Compound, Space group, Case, experimental value, Functional, Remark, Result
B2NP, P-4m2, -, -, DFT (PBEsol), -, cell volume per atom 8.6 Å³/atom
AgSbF₆, R3̄, -, -, HSE06 hybrid DFT, without LO-TO splitting, highest optical phonon frequency at Γ 636 cm-1
Pb3CdS2Se2, R3m, -, -, SevenNet-0 (machine-learned potential), -, softest optical mode frequency at q = 0 (negative if unstable) 31.07 cm-1
LaLuS₂, P4/mmm, -, -, r2SCAN meta-GGA, -, product of resistivity and electron mean free path in the ab plane 10.52 10⁻¹⁶ Ω m²; ρλ along the c-axis 10.06 10⁻¹⁶ Ω m²
La2Au, R-3m, on the lattice of La2Rh, -, r2SCAN meta-GGA, -, mean NN distance 3.003 Å; mean distance between the gold site and the 6 closest atoms 3.003 Å
W₃MoS₃Se₅, P3m1, ε_biax = -2% in the (0001) plane, -, PET-OMAD-S+D3(BJ) (machine-learned potential), without LO-TO splitting, highest optical phonon frequency at Γ 429 cm-1
Cs2PbZn2Te4, C2/m, -, -, DFT (PBEsol), -, mean distance between the Te site and its first-shell neighbors 2.701 Å
NiPt₃, Pm3̄m, at the lattice parameters of TaPt₃, -, r2SCAN+rVV10, -, net magnetization 0.49 μB/atom
rock-salt ScS, -, uniaxially strained by -0.75% along [001], -, rev-vdW-DF2, without LO-TO splitting, highest optical phonon frequency at Γ 336 cm-1
TiN, Cmcm, at the lattice parameters of MoN, -, DFT (PBEsol), -, electron-phonon coupling strength λ 0.594; electron mean free path λ (300 K) 3.146 nm
CoCu₂In₂, P3m1, at 16 GPa, -, r2SCAN meta-GGA, -, net magnetization 0.27 μB/atom
MgZnO₂, P3m1, "biaxially strained by +2% in the (0001) plane, cell otherwise fixed", -, SCAN, -, total energy per atom referenced to zero strain 8.974 meV per atom; direction-averaged in-plane stress σip (positive for tension) 6.128 GPa
In₄GaSb₅, Imm2, -, "Ga0.2In0.8Sb (alloy, F-43m): band gap = 0.23 eV (polycrystal, 300 K, electrical and optical)", sX-LDA, doubtful: the gap is so narrow that the bands may be crossed or inverted, calculated VBM–CBM gap 0.02 eV
NiP, Cmcm, at the lattice parameters of MoP, -, HSE06 hybrid DFT, -, softest optical mode frequency at q = 0 (negative if unstable) -188.3 cm-1
Fr2NaScBr2Cl4, I4/mmm, -, -, DFT (PBEsol), -, bulk modulus B 20 GPa
Rb₂NbSeBr₄Cl, I4mm, -, -, r2SCAN+D3(BJ)-ATM, -, cell volume per atom 31.5 Å³/atom
MgHfRhGa, F4̄3m, -, -, r2SCAN meta-GGA, -, softest optical mode frequency at q = 0 (negative if unstable) 100.6 cm-1
Rh, P6₃/mmc, ε_biax = +2% in the (0001) plane, "unstrained Rh (Fm-3m): resistivity = 4.55 μΩ cm (273 K, printed as conductivity), electron–phonon coupling constant = 0.27 (empirical, from tunnelling, Tc and specific heat); unstrained Rh (fcc, Fm-3m): resistivity = 4.7 μΩ cm (293 K)", DFT (PBEsol), -, e-ph resistivity at room temperature (I ∥ ab) 9.186 micro-ohm cm; phonon-limited resistivity along the c axis at room temperature 8.635 micro-ohm cm; electron-phonon coupling strength λ 0.456; electron mean free path λ (300 K) 5.120 nm
1T-MnSe₂, -, ε_biax = +2.25% in the (0001) plane, "MnSe2 (P-3m1): saturation moment per atom = 1.3 μB (monolayer, film, approximate, MBE-grown on GaSe-seeded GaAs)", HSE06 hybrid DFT, -, net magnetization 1.01 μB/atom
hexagonal diamond Si, P63/mmc, +0.75% biaxial strain in the (0001) plane, -, DFT-LDA, -, softest optical mode frequency at q = 0 (negative if unstable) 95.75 cm-1
Ca₃La₄O₉, R32, -, -, DFT-LDA, doubtful: it includes the strain energy of another functional's geometry, heat of formation -3.42 eV atom⁻¹
LiMgTeI, P3m1, -, -, HSE06 hybrid DFT, doubtful: it includes the strain energy of another functional's geometry, heat of formation -1.16 eV atom⁻¹
MgScNi, I4mm, -, -, HSE06 hybrid DFT, -, bulk modulus B 64 GPa
Ta4Mo5, P-3m1, -, -, TM, -, DOS near EF (about ±0.2 eV) 0.581 states/eV per atom
Mg3Pd2PtGa3, P-62m, -, -, DFT (PBEsol), -, bulk modulus B 96 GPa
Zr₃S₂Se₄, P3̄m1, -, -, rVV10, -, cell volume per atom 25.0 Å³/atom
MgZrIrCu, F4̄3m, -, -, MS2, doubtful: it includes the strain energy of another functional's geometry, heat of formation -0.42 eV atom⁻¹
CaInAsO, P6₃mc, -, -, TPSSh, -, calculated VBM–CBM gap 1.42 eV
SnGeSi6, Pmm2, +3% shear strain between [010] and [001], -, HSE06 hybrid DFT, without LO-TO splitting, highest optical phonon frequency at Γ 498 cm-1
ScZr₂N, Cmmm, -, -, r2SCAN meta-GGA, -, heat of formation -1.01 eV atom⁻¹
InGaSn₂, P4/mmm, -, -, r2SCAN+D3(BJ), doubtful: it relaxed to a cell whose proportions differ from the given one's by over 8%, DOS near EF (about ±0.2 eV) 0.425 states/eV per atom; avg. Fermi velocity vF 12.52 10⁵ m/s
Ba₃Si₅, P6̄2m, -, -, DFT (PBEsol), -, stiffness matrix element C33 72.29 GPa; stiffness matrix element C44 34.43 GPa; polycrystalline Poisson's ratio ν (Hill average) 0.205; longitudinal sound velocity vl (polycrystalline) 4.580 km/s; aggregate shear-wave velocity VS 2.789 km/s; θD from the mean sound velocity 304.2 K